1. MnTa4 (110) (I4/m), 10.2-Å-thick slab: r²SCAN work function φ 4.16 eV